When the etch step (*O)2SiF2 + COF2(g) → (*O)SiF3 + *OCOF (COF2 breaking the Si-O back bond; once the site has reacted with 1 HF) on amorphous SiO2 with 4.1 × 10¹⁴ F atoms/cm² (attack on the 1.60 Å bond of the Si with pre-reaction bonds to F (1.56, 1.57 Å) and O (1.60, 1.60 Å), in a cell of 1.45 nm²) is calculated with HSE06-D3(BJ)//r2SCAN+rVV10 (remark: not checked against measurements; one patch of a glass that a learned potential made; one site of one small amorphous model; the surface is metastable, as it has a lower form), the adsorption energy before reaction (negative if bound) is -0.34 eV, the reaction energy (from the separated reactants to the product) is -0.50 eV and the reaction energy (from the separated reactants to the product, at the best site found) is -0.58 eV.
We ran r2SCAN+rVV10 on the reaction TiCl4 → TiCl3* + Cl* (dissociative adsorption) on bare rutile TiO2(110) (in-plane supercell area 1.15 nm²) (remark: not checked against measurements; sensitive to the slab's thickness) and found that its adsorption energy before reaction (negative if bound) is -0.77 eV, its reaction energy (from the separated reactants to the product) is -1.85 eV and its reaction energy (from the separated reactants to the product, at the best site found) is -2.67 eV.
We ran rev-vdW-DF2//r2SCAN+rVV10 on the reaction O-H* + Ga(NMe2)3 → O-Ga(NMe2)2* + HNMe2 (first ligand exchange) on hydroxylated α-Al2O3(0001), with 15.3 bridging OH per nm² (1.37 nm² cell) (remark: not checked against measurements) and found that its adsorption energy before reaction (negative if bound) is -1.55 eV and its reaction energy (from the separated reactants to the separated products, at the best site found) is -1.29 eV.
When the reaction N-H* + ZnMe2 → N-ZnMe* + CH4 (first ligand exchange) on (0001) surface of β-Si3N4 covered with NH2 (6.0 nm⁻²) and NH (6.0 nm⁻²) (A_cell = 1.50 nm²) is calculated with HSE06-D3(BJ)//r2SCAN+rVV10 (remark: not checked against measurements), the adsorption energy before reaction (negative if bound) is -0.64 eV, the reaction energy (from the separated reactants to the separated products) is -0.82 eV, the reaction energy (from the separated reactants to the separated products, at the best site found) is -1.09 eV, the reaction energy (from the separated reactants to the adsorbed products, before desorption) is -0.99 eV and the desorption energy of the gaseous product is 0.17 eV.
We ran RPBE//r2SCAN+rVV10 on the reaction AsCl3(g) → AsCl2* + Cl* (dissociative adsorption; AsCl2 goes to the Ge rest atom and Cl to the Ge adatom) at an adatom and the nearest rest atom (bare Ge and bare Ge) on clean Ge(111)-2×2 adatom surface (in-plane supercell area 1.66 nm²) (remark: not checked against measurements) and found that its adsorption energy before reaction (negative if bound) is 0.12 eV and its reaction energy (from the separated reactants to the product) is -0.85 eV.
We ran ωB97M-V//r2SCAN+rVV10 on the reaction OH* + MeOH → OMe* + H2O (surface group's replacement) on hydroxylated rutile SnO2(110) with 4.7 terminal and 4.7 bridging OH groups per nm² (in-plane supercell area 1.29 nm²) (remark: not checked against measurements; sensitive to the slab's thickness) and found that its adsorption energy before reaction (negative if bound) is -0.61 eV and its reaction energy (from the separated reactants to the separated products) is 0.00 eV.
We ran rev-vdW-DF2//r2SCAN+rVV10 on the etch step (*NH)2(*O)Si(OH) + HCl(g) → (*NH)2(*O)SiCl + H2O(g) (HCl replacing OH) on amorphous Si2N2O with 1.7 NH2, 3.4 OH and 3.4 NH per nm² (at the Si that starts bonded to O at 1.62, O at 1.66, N at 1.70 and N at 1.73 Å, whose 1.62 Å bond breaks, 1.18 nm² cell) (remark: not checked against measurements; a proton is already shared or passed in the adsorbed state; one patch of a glass that a learned potential made; one site of one small amorphous model; the surface is metastable, as it has a lower form) and found that its adsorption energy before reaction (negative if bound) is -0.79 eV.
We ran HSE06-D3(BJ)//r2SCAN+rVV10 with a CCSD(T) cluster correction on the etch step (*Si)2(*SiI)SiI + NH3(g) → (*Si)2(*SiI)Si(NH2) + HI(g) (NH3 replacing I) on silicon (100) surface in the 2×1 reconstruction with one iodine atom at each end of every dimer (A_cell = 1.18 nm²) (remark: not checked against measurements; includes the strain of a crowded layer) and found that its adsorption energy before reaction (negative if bound) is -0.13 eV, its reaction energy (from the separated reactants to the separated products) is 0.38 eV, its reaction energy (from the separated reactants to the adsorbed products, before desorption) is 0.13 eV and its desorption energy of the gaseous product is 0.25 eV.
We ran r2SCAN+rVV10 on the ligand transfer F* + NbCl5 → Cl* + NbFCl4, which hands Cl to a top Zn atom (originally bonded to 5 F) on (110)-oriented ZnF2 surface (1.65 nm² slab cell) (remark: not checked against measurements) and found that its adsorption energy before reaction (negative if bound) is -1.73 eV, its reaction energy (from the separated reactants to the adsorbed products, before desorption) is -1.82 eV and its reaction energy (from the separated reactants to the separated products, in the surface's lowest form found) is -0.50 eV.
When the reaction N2H4(g) + H* → N2H3* + H2(g) (exchange with a surface group; the molecule's H atom bonds to the surface group's H atom, and the rest of the molecule stays on the surface) at a surface Ga atom on otherwise adsorbate-free GaN(11-20) (A_cell = 1.14 nm²) is calculated with rev-vdW-DF2//r2SCAN+rVV10 (remark: not checked against measurements), the adsorption energy before reaction (negative if bound) is -1.88 eV, the reaction energy (from the separated reactants to the separated products) is -0.68 eV, the reaction energy (from the separated reactants to the adsorbed products, before desorption) is -0.80 eV and the desorption energy of the gaseous product is 0.11 eV.
We ran r2SCAN+rVV10 on the reaction SiH3CH3(g) → SiH2CH3* + H* (dissociative adsorption; SiH2CH3 goes to the Ge atom and H to the Si atom) at the two atoms of one dimer (bare Si and bare Ge) on clean Si0.5Ge0.5(001)-(2×1) strained to Si (−2.0%) (in-plane supercell area 2.36 nm²) (remark: not checked against measurements; one random arrangement of the alloy) and found that its adsorption energy before reaction (negative if bound) is -0.67 eV and its reaction energy (from the separated reactants to the product) is -1.94 eV.
We ran rev-vdW-DF2//r2SCAN+rVV10 on the etch step (*Si)3CF + H(g) → (*Si)2CHF + *Si• (H• breaking the C-Si back bond, from the C side) on 4H-SiC(000-1) with a monolayer of F (one on each outermost C atom) (A_cell = 0.98 nm²) (remark: not checked against measurements; on the hexagonally stacked one of this polytype's two terraces) and found that its adsorption energy before reaction (negative if bound) is -0.04 eV, its reaction energy (from the separated reactants to the product) is -0.17 eV and its reaction energy (from the separated reactants to the product, at the best site found) is -0.53 eV.
We ran r2SCAN+rVV10 on the reaction O-H* + GeI4 → O-GeI3* + HI (first ligand exchange) on hydroxylated m-HfO2(-111) surface with 2.3 nm⁻² terminal and 2.3 nm⁻² bridging OH (A_cell = 1.31 nm²) (remark: not checked against measurements) and found that its adsorption energy before reaction (negative if bound) is -1.03 eV, its reaction energy (from the separated reactants to the separated products) is -0.35 eV, its reaction energy (from the separated reactants to the separated products, at the best site found) is -0.60 eV, its reaction energy (from the separated reactants to the adsorbed products, before desorption) is -0.99 eV and its desorption energy of the gaseous product is 0.64 eV.
We ran r2SCAN+rVV10 on the reaction O-H* + InMe2(OiPr) → O-InMe(OiPr)* + CH4 (first ligand exchange) on hydroxylated cubic bixbyite In2O3(111) with 3.4 bridging OH groups per nm² (in-plane supercell area 1.78 nm²) (remark: not checked against measurements) and found that its adsorption energy before reaction (negative if bound) is -2.79 eV, its reaction energy (from the separated reactants to the separated products) is -2.42 eV, its reaction energy (from the separated reactants to the adsorbed products, before desorption) is -2.63 eV and its desorption energy of the gaseous product is 0.21 eV.